When Mg3ZnSn2O8 (space group R-3m) is calculated with DFT (PBEsol) (remark: doubtful), the mh* (harmonic average over directions) is 1.884 mₑ.
When MoSeTe (space group P-3m1) (+2% biaxial strain in the (0001) plane) is calculated with GW (G₀W₀@PBE) (remark: doubtful), the theoretical direct band gap is 1.422 eV.
When VSn2S6 (space group P-3m1) (under 3 GPa) is calculated with DFT (LDA) (remark: doubtful: the average over energy may be far from the value at the Fermi level itself, and can even change the other way), the density of states N(E) averaged over approximately EF ± 0.2 eV is 0.301 states/eV per atom.
We ran PET-OMat-S (machine-learned potential) on GaAg (space group Pm-3m) and found that its formation energy is 0.07 eV atom⁻¹.
When Cd8SSeTe6 (space group Pmm2) is calculated with DFT (PBE), the formation energy is -0.49 eV atom⁻¹.
We ran DFT (PBEsol) on Ti2GeSi3 (space group Aem2) and found that its formation energy is -0.42 eV atom⁻¹.
When ScNbO4 (space group P-4m2) (at 4 GPa) is calculated with MACE-MPA-0 (machine-learned potential), the cell volume per atom is 10.6 Å³ per atom.
When MgZnO2 (space group P3m1) (-3% uniaxial strain parallel to [11-20]) is calculated with DFT (PBEsol), the static k value is 7.5.